First-principles data

Task: estimate the rev-vdW-DF2 result for MoReS3Se (Pmm2, #25) (-2.4% (010) biaxial strain, out-of-plane dimension fixed).
Answer: calculated band-gap energy 0.00 eV

Task: estimate the GGA-PBE result for cubic perovskite PbMoO3 (Pm-3m, #221) (at 4 GPa) (remark: without LO-TO splitting).
Answer: highest phonon wavenumber at q = 0 (without LO–TO splitting) 578 cm-1

Q: What does r²SCAN give for KLaMnO3 (C2/m, #12)?
A: The magnetic moment per atom is 0.00 Bohr magnetons per atom.

Q: What does GGA-PBEsol give for SnSi3O8 (Immm, #71)?
A: The isotropic aggregate V_S is 5.385 km s⁻¹ and the Θ_D (elastic) is 858.8 K.